Computed values

compound & space group & theory & result \\
\hline
KTiVBr6 & C2/c & r2SCAN+U+rVV10 & local magnetic moment on Ti 0.92 μB; local magnetic moment on V 2.57 μB \\
KAuI2Br & I4/mmm & r2SCAN+rVV10 & theoretical smallest same-k valence-to-conduction gap with SOC 0.37 eV \\
V4Mo5 & C2/m & DFT (r2SCAN) & V 3d PDOS per atom integrated over occupied states 3.9; centroid of the occupied V 3d PDOS (E_F = 0) -1.66 eV; Mo 4d PDOS per atom integrated over occupied states 5.3; centroid of the occupied Mo 4d PDOS (E_F = 0) -2.36 eV \\
Ac2MnFeO6 & Cmmm & hybrid DFT (HSE06) & theoretical E_gap 2.5 eV \\
Ti4GaAl & C2/m & DFT (r2SCAN) & average volume of titanium atoms by Bader partitioning 14.1 Å³; average volume of gallium atoms by Bader partitioning 21.4 Å³; average volume of aluminum atoms by Bader partitioning 19.7 Å³ \\
C34H28CaN2O8P2 & C2 & r2SCAN+rVV10 & N 2p PDOS per atom integrated over occupied states 3.6; barycentre of the filled part of the N 2p band referenced to the valence band edge E_v -3.95 eV; H 1s PDOS per atom integrated over occupied states 0.7; barycentre of the filled part of the H 1s band referenced to the valence band edge E_v -5.71 eV \\
Hf2PdAu6 & C2/m & DFT (r2SCAN) & Hf 5d PDOS per atom integrated over occupied states 3.0; centroid of the occupied Hf 5d PDOS (E_F = 0) -3.54 eV; Pd 4d PDOS per atom integrated over occupied states 9.3; centroid of the occupied Pd 4d PDOS (E_F = 0) -3.68 eV; Au 5d PDOS per atom integrated over occupied states 9.6; centroid of the occupied Au 5d PDOS (E_F = 0) -5.15 eV \\
CuNpI6 & C2/m & r2SCAN+U+rVV10 & V/N 38 Å³/atom \\